Within r2SCAN on HSE06 geometries, a beryllium–phosphorus defect pair (Be_Si–P_Si) in 4H-SiC (4H polytype, charge 0, spin 1/2, on the hexagonal site of Si and the quasi-cubic site of Si, about C1 symmetry, nucleus: C with 1 Be at 1.81 Å and 3 Si at 1.84 to 1.86 Å, 3.2 Å from the atom with the most spin) (remark: in a test radical the isotropic part was over 25% off the all-electron value) is found to have an isotropic ¹³C hyperfine coupling a of 15.5 MHz and an axial ¹³C hyperfine coupling b (A∥ = a + 2b) of 6.51 MHz.
The beryllium–vacancy pair (Be_C–V_C) in cubic diamond (C) (charge -3, spin 1/2, about Cs symmetry, nucleus: C with 4 C at 1.54 to 1.56 Å, 2.48 Å from the atom with the most spin, mean of 2 alike) was studied in PBEsol on HSE06 geometries (remark: not a gapped ground state in this method), where its isotropic ¹³C hyperfine coupling a equals 15.0 MHz, its axial ¹³C hyperfine coupling b (A∥ = a + 2b) equals 1.92 MHz and its net spin on the atom (in its Voronoi cell) equals 0.015 electrons.